FeGeSi (Cmce)
functional: r2SCAN
ρ: 6.58 g/cm³
energy above the convex hull of competing phases: 167 meV per atom
energy of cohesion: 4.42 eV/atom

α-V4As3 (Cmcm)
functional: r2SCAN
elastic shear modulus: 81 GPa
modulus of elasticity in tension: 191 GPa

ScRhCu2 (P21/m)
functional: r2SCAN
net magnetization: 0.00 μB per atom

Ge2SiO6 (P42/mnm), compare: mixture
functional: LDA
volume V calculated within the local density approximation (LDA): 8.64 Å^3/atom
formation energy in the local density approximation: -2.375 eV/atom

Ag4Cu5O10 (C2/m)
functional: r2SCAN
elastic shear modulus: 32 GPa
modulus of elasticity in tension: 89 GPa

GaTi2TaO8 (P2/m)
functional: r²SCANh
calculated direct band gap: 3.55 eV
ρ: 6.18 g/cm³

Ba9B60O20 (C2)
functional: r2SCAN
ρ: 4.14 g/cm³
energy above the convex hull of competing phases: 57 meV per atom
energy of cohesion: 6.31 eV/atom

TiSnO2 (P2/m)
functional: r²SCAN+U+rVV10
formation energy: -2.41 eV/atom